DFT results

Within RPBE on rescaled rev-vdW-DF2 geometries, a layer of atomic F on the Al/Co-terminated CoAl(110) surface (10.3 F atoms/nm²) (remark: the same calculation in rev-vdW-DF2 missed its lab check on pure metals; magnetic, but relaxed without spin; metastable, as a structure with another adatom moved lies lower) is found to have a mean adsorption energy per F atom, F taken from gaseous HF minus ½ H2, negative if exothermic of -0.69 eV. a layer of atomic F on the Mo/Si-terminated tetragonal MoSi2(110) surface (F coverage of 5.6 atoms/nm²) was studied in rev-vdW-DF2 (remark: this method missed its lab check on pure metals), where its mean adsorption energy per F atom, F taken from gaseous HF minus ½ H2, negative if exothermic equals -0.98 eV.